We ran HSE03 on the point defect V_Ca[0] in Ca₂Ga₇Ge (#115) (30-atom host supercell) and found that its density of states within about 0.4 eV of the Fermi energy is 0.220 states/eV per atom.